Calculated properties

Calculations on Pt2Ca2SiGe [P21] with DFT (PBEsol) yield an energy of formation of -0.9 eV/atom. With DFT (PBEsol), we obtain for Nb4Te5S [Cm] an energy of formation of -0.6 eV/atom. With DFT (PBEsol), we obtain for RuNaO3 [C2/m] an energy of formation of -1.3 eV/atom. With GAM, we obtain for NiAsO4 [I41md] (remark: doubtful: it includes the strain energy of another functional's geometry) an energy of formation of -0.7 eV/atom. Calculations on TlAuSb [Pna21] with r2SCAN+SOC (remark: doubtful: it includes the strain energy of another functional's geometry) yield an energy of formation of -0.1 eV/atom. Calculations on Sn8AuNiSb10 [Cmmm] with PET-OMat-S (machine-learned potential) yield an energy of formation of 0.0 eV/atom. Calculations on ScNi4Au [F-43m] with DFT-LDA (remark: doubtful: it includes the strain energy of another functional's geometry) yield an energy of formation of -0.4 eV/atom. With DFT-LDA, we obtain for Mo4Ta2B3C [Amm2] (remark: doubtful: it includes the strain energy of another functional's geometry) an energy of formation of -0.3 eV/atom.